Simulation summary

Calculations on BiGa2SbO8 (space group Immm, no. 71) with DFT-PBEsol yield an incompressibility of 180 GPa.
With DFT-PBEsol, we obtain for SrLaPt2P2 (space group P-3m1) an incompressibility of 105 GPa.